Simulation summary

DFT (LDA) predicts that ordered PbS₀.₇₅Se₀.₇₅Te₀.₅ (P3m1, #156) has a density of states within about 0.4 eV of the Fermi level of 0.562 states/eV per atom. vdW-DF2 predicts that Cs3SO4Br (P-43m) has an electron effective mass of 0.42 electron masses. PET-OMat-S (machine-learned potential) predicts that CdP₄Sn₂Sr (I-4, #82) has a lowest optical phonon at the zone centre (negative if imaginary) of 44.92 cm⁻¹. CHGNet 0.3.0 (machine-learned potential) gives SnCSi (Imm2) (-1.2% biaxial strain in the (001) plane) (remark: without LO-TO splitting) a highest zone-center phonon of 692 cm⁻¹. PET-MAD-S 1.6 (machine-learned potential) gives PtRhSnZn (Pmmm, #47) a volume of 15.5 Å³ per atom. r2SCAN+rVV10 gives rock salt titanium carbide (+1.5% strain along the [001] axis, no transverse cell relaxation) a density of states within about 0.2 eV of the Fermi level of 0.129 states/eV per atom, a Drude plasma energy (mean over directions) of 3.816 eV, a Drude plasma energy (in the basal plane) of 3.812 eV, a Drude plasma energy (along c) of 3.824 eV, a resistivity times mean free path, ρλ (mean over directions) of 23.28 10⁻¹⁶ Ω m² and a resistivity times mean free path, ρλ (in the basal plane) of 23.25 10⁻¹⁶ Ω m². PET-MAD-S 1.6 (machine-learned potential) predicts that Hf3Pt2 (P-3m1) has a shear modulus (Hill average) of 19.48 GPa, a Young's modulus (Hill average) of 55.84 GPa, an elastic constant C11 of 197.8 GPa, an elastic constant C12 of 142.3 GPa, an elastic constant C13 of 122.4 GPa and an elastic constant C33 of 136.9 GPa. DFT (r2SCAN) gives MnRuZn₄ (P4/mmm, #123) (remark: doubtful: it relaxed to a cell whose proportions differ from the given one's by over 8%; without LO-TO splitting) a highest zone-center phonon of 224 cm⁻¹. r2SCAN+rVV10 predicts that Heusler FeCo2Sn (Fm-3m) has a volume of 13.1 Å³ per atom. DFT (PBEsol) predicts that AgLu₂Pd (P4/mmm, #123) (+1.5% strain along the [110] axis, no transverse cell relaxation) (remark: doubtful) has a density of states within about 0.2 eV of the Fermi level of 0.565 states/eV per atom and a mean Fermi velocity of 6.590 10⁵ m/s. DFT (r2SCAN) gives HfK₂O₆W (Fm-3m, #225) (remark: doubtful) an electron effective mass of 0.50 electron masses. DFT (r2SCAN) predicts that Ca₈N₄Se (F-43m, #216) has an electron effective mass of 1.24 electron masses. GLLB-SC predicts that ordered Cd₀.₂₅Zn₀.₇₅Se₀.₅Te₀.₅ (Cm, #8) has a hole mass (harmonic mean over directions) of 0.246 m_e. M08-SO predicts that InNaP₂S₃Se₃ (P1, #1) (same cell size and shape as NaAlP₂Se₃S₃) has a calculated smallest direct gap of 4.871 eV. DFT (PBEsol) predicts that Mg2Sc2Ag3 (R-3m) (on the lattice of Mg2Sc2Pt3) has a resistivity from phonons at 300 K (in the basal plane) of 30.18 μΩ cm, a resistivity from phonons at 300 K (along c) of 24.83 μΩ cm, an electron-phonon coupling constant λ of 0.294 and an electrons' mean free path at 300 K of 7.143 nm. hybrid DFT (HSE06) gives CrIrTa₂ (P4/mmm, #123) (under 4 GPa) a lowest optical phonon at the zone centre (negative if imaginary) of 114.7 cm⁻¹. r2SCAN+SOC predicts that Cs2NaLiZn2Se4 (C222) has a calculated smallest direct gap of 2.141 eV. DFT (PBEsol) predicts that GaSnSb (P-3m1) (+3% uniaxial strain along [1-100]) has a lowest optical phonon at the zone centre (negative if imaginary) of 28.62 cm⁻¹. r2SCAN+rVV10 predicts that ordered Mg₀.₅Cd₂.₅Zn₂Sn (I4/mmm, #139) (remark: doubtful: the cell and its end members may not have kept one structure) has an energy of mixing from Mg3Zn2Sn and Cd3Zn2Sn in the P4/mmm structure of -2.150 meV/atom. HSE12s predicts that CoIrSi₄Ta₂Zr₂ (C222, #21) has a calculated band gap of 0.00 eV. SCAN gives YB2C2 (P4/mbm) a formation energy of -0.58 eV per atom. optB88-vdW gives AgAl₂AsSe₂ (I-4m2, #119) (remark: without LO-TO splitting) a highest zone-center phonon of 394 cm⁻¹. vdW-DF predicts that dimanganese nitride (P6₃/mmc, #194) has a lowest optical phonon at the zone centre (negative if imaginary) of 147.0 cm⁻¹. hybrid DFT (HSE06) predicts that rutile tin dioxide has a calculated band gap of 2.93 eV. Experiment gives it a band gap of 3.5 eV (n-type electrode). DFT (r2SCAN) gives Ir₇Ti (Fm-3m, #225) (biaxial ε_∥ = +2%, (001) plane) a volume of 14.6 Å³ per atom. MACE-MPA-0 (machine-learned potential) gives CMn₃Zn (Pm-3m, #221) (biaxial ε_∥ = -1.2%, (110) plane) an energy relative to the unstrained cell of 2.967 meV/atom and a mean in-plane stress, positive in tension of -3.414 GPa. TPSS predicts that PbTaTi₂ (P4/mmm, #123) has a density of states within about 0.2 eV of the Fermi level of 0.692 states/eV per atom and a mean Fermi velocity of 3.595 10⁵ m/s. PBE0-1/3+SOC gives Cl₂Hg₃Te₂ (I2₁3, #199) a calculated band gap of 3.96 eV. Measurements on it find a band gap of 3.0 eV. DFT (PBEsol) gives Mg₄NiSc₄Zn (Cmmm, #65) (remark: without LO-TO splitting) a highest zone-center phonon of 255 cm⁻¹. hybrid DFT (HSE06) predicts that Cs2HgGeSe4 (I-4) (remark: without LO-TO splitting) has a highest zone-center phonon of 268 cm⁻¹. hybrid DFT (HSE06) gives HfO₈SiZr₂ (I-42m, #121) (under 15 GPa) a calculated band gap of 5.89 eV. DFT (r2SCAN) gives Ba2SrGa3 (P-1) a volume of 37.7 Å³ per atom.